| compound | space group | system | functional | remark | result |
|---|---|---|---|---|---|
| monoclinic hafnium oxide | - | La on the Hf site paired with C on the O site, on the O site with 3 Hf neighbours at a mean 2.08 Å, net spin 1 μB at charge +2 and 2 μB at charge +1, in a metastable form at charge +2 | DFT-HSE06 | it has rearranged away from the named sites; one charge is never the lowest (negative U); the host also self-traps holes; such barriers missed their lab check, and real ones can be far lower | Eb (Marcus), hole capture, q = +1 0.15 eV |
| rutile TiO2 | P42/mnm | Pd on Ti's site, net spin 1 μB at charge -1 and 2 μB at charge -2 | HISS | depends on the cell's size; the host also self-traps holes; such barriers missed their lab check, and real ones can be far lower | Eb (Marcus), hole capture, q = -2 0.22 eV |
| diamond cubic Si | Fd-3m | In on Si's site next to Se on Si's site, net spin 0 μB at charge +1 and 1 μB at charge 0 | HISS | such barriers missed their lab check, and real ones can be far lower | ΔEb for e⁻ capture (Marcus), initial charge state +1 0.11 eV |
| gallium phosphide | - | vanadium on the Ga site, net spin 2 μB at charge 0 and 3 μB at charge -1 | HISS | such barriers missed their lab check, and real ones can be far lower | ΔEb for e⁻ capture (Marcus), initial charge state 0 0.57 eV; Eb (Marcus), hole capture, q = -1 2.40 eV |
| quartz (silica) | P3221, trigonal | interstitial Cu paired with C on the O site, net spin 1 μB at charge 0 and 0 μB at charge -1, in a metastable form at charge 0 | HISS | one vibration describes it poorly; such barriers missed their lab check, and real ones can be far lower | ΔEb for e⁻ capture (Marcus), initial charge state 0 1.02 eV |
| HfZrO4 | Pc | N on O's site, on the O site with 2 Hf + 2 Zr neighbours at a mean 2.19 Å, and after taking an electron on the O site with 2 Hf + 2 Zr neighbours at a mean 2.19 Å, net spin 0 μB at charge +5 and 1 μB at charge +4, in a metastable form at charge +4 | DD-r²SCAN | it has rearranged away from the named sites; one charge is never the lowest (negative U); an unsure charge correction; the carrier changes its orbital on the way; a lower structure may be missing; such barriers missed their lab check, and real ones can be far lower | ΔEb for e⁻ capture (Marcus), initial charge state +5 0.11 eV |
| α-Al2O3 | R-3c | interstitial Mo, net spin 2 μB at charge +2 and 1 μB at charge +1 | DFT-HSE06 | such barriers missed their lab check, and real ones can be far lower | ΔEb for e⁻ capture (Marcus), initial charge state +2 0.81 eV |
| tetragonal SrTiO3 | I4/mcm | vanadium (V, which isn't a vacancy) on Ti's site, net spin 0 μB at charge +1 and 1 μB at charge 0 | HISS | the carrier changes its orbital on the way; depends on the cell's size; may include a distortion of the host itself; such barriers missed their lab check, and real ones can be far lower | ΔEb for e⁻ capture (Marcus), initial charge state +1 0.14 eV; classical barrier to hole trapping by the defect in charge state 0, from configuration-coordinate curves 0.12 eV; Eb (Marcus), hole capture, q = 0 0.07 eV |
| zinc selenide | - | Ge on the Zn site, net spin 1 μB at charge +1 and 0 μB at charge 0 | DFT-HSE06 | such barriers missed their lab check, and real ones can be far lower | ΔEb for e⁻ capture (Marcus), initial charge state +1 0.27 eV; classical barrier to hole trapping by the defect in charge state 0, from configuration-coordinate curves 0.67 eV; Eb (Marcus), hole capture, q = 0 0.44 eV |
| indium phosphide | - | Ge on the P site, net spin 1 μB at charge 0 and 0 μB at charge -1 | HISS | from an extrapolated curve; such barriers missed their lab check, and real ones can be far lower | ΔEb for e⁻ capture (Marcus), initial charge state 0 1.10 eV; classical barrier to hole trapping by the defect in charge state -1, from configuration-coordinate curves 0.04 eV; Eb (Marcus), hole capture, q = -1 0.01 eV |
| IGZO | P2/m, monoclinic | vacant In site paired with Al on the Zn site, with its cations ordered, on the In site with 6 O neighbours at a mean 2.19 Å, net spin 2 μB at charge 0 and 1 μB at charge -1 | DD-r²SCAN | one charge is never the lowest (negative U); the same atoms are lower as another defect; the spin is unsure; such barriers missed their lab check, and real ones can be far lower | ΔEb for e⁻ capture (Marcus), initial charge state 0 0.28 eV; Eb (Marcus), hole capture, q = -1 0.00 eV |
| zinc-blende SiGe | - | Ag on the Si site, an ordered alloy, net spin 1 μB at charge 0 and 2 μB at charge -1 | DD-r²SCAN | the spin is unsure; such barriers missed their lab check, and real ones can be far lower | ΔEb for e⁻ capture (Marcus), initial charge state 0 0.90 eV |
| diamond-cubic Ge | Fd-3m | In on Ge's site next to In on Ge's site, net spin 0 μB at charge 0 and 1 μB at charge -1 | DD-r²SCAN | the pair isn't bound at some charges; such barriers missed their lab check, and real ones can be far lower | ΔEb for e⁻ capture (Marcus), initial charge state 0 0.32 eV; Eb (Marcus), hole capture, q = -1 0.03 eV |
| β-silicon nitride | - | C on the N site paired with B on the Si site, on the N site with 3 Si neighbours at a mean 1.73 Å, net spin 1 μB at charge +1 and 0 μB at charge 0 | HISS | other motions may carry the capture; the carrier changes its orbital on the way; such barriers missed their lab check, and real ones can be far lower | ΔEb for e⁻ capture (Marcus), initial charge state +1 1.14 eV |
| diamond (carbon) | - | substitutional Rh atom, net spin 1 μB at charge 0 and 0 μB at charge -1 | HISS | the spin is unsure; other motions may carry the capture; the carrier changes its orbital on the way; such barriers missed their lab check, and real ones can be far lower | ΔEb for e⁻ capture (Marcus), initial charge state 0 0.89 eV |
| 2H-MoS2 | P63/mmc | interstitial H, net spin 1 μB at charge 0 and 0 μB at charge -1 | DD-r²SCAN | such barriers missed their lab check, and real ones can be far lower | ΔEb for e⁻ capture (Marcus), initial charge state 0 0.06 eV |
| 4H-SiC | P63mc | Cl on C's site next to interstitial H, on the quasi-cubic site of C, net spin 0 μB at charge +2 and 1 μB at charge +1 | DFT-HSE06 | other motions may carry the capture; the carrier moves to other atoms on the way, and a lower barrier may exist; such barriers missed their lab check, and real ones can be far lower | ΔEb for e⁻ capture (Marcus), initial charge state +2 0.06 eV |
| hafnon (hafnium silicate) | - | Si-on-Hf antisite defect, net spin 0 μB at charge 0 and 1 μB at charge -1 | HISS | other motions may carry the capture; such barriers missed their lab check, and real ones can be far lower | Eb (Marcus), hole capture, q = -1 1.28 eV |
| β-Ga2O3 | C2/m | Sr on Ga's site, on the Ga site with 6 O neighbours at a mean 2.00 Å, net spin 1 μB at charge 0 and 0 μB at charge -1 | DFT-r2SCAN | the same atoms are lower as another defect; from an extrapolated curve; such barriers missed their lab check, and real ones can be far lower | ΔEb for e⁻ capture (Marcus), initial charge state 0 1.18 eV |
| aluminum arsenide | - | vacant As site, net spin 0 μB at charge +3 and 1 μB at charge +2 | HISS | one charge is never the lowest (negative U); other motions may carry the capture; such barriers missed their lab check, and real ones can be far lower | ΔEb for e⁻ capture (Marcus), initial charge state +3 0.67 eV |
| cubic indium oxide | - | vacant In site paired with Mg on the In site, on the In site with 6 O neighbours at a mean 2.18 Å and the In site with 6 O neighbours at a mean 2.19 Å, net spin 3 μB at charge +1 and 2 μB at charge 0 | DFT-HSE06 | the same atoms are lower as another defect; the carrier changes its orbital on the way; the host also self-traps holes; such barriers missed their lab check, and real ones can be far lower | Eb (Marcus), hole capture, q = 0 0.01 eV |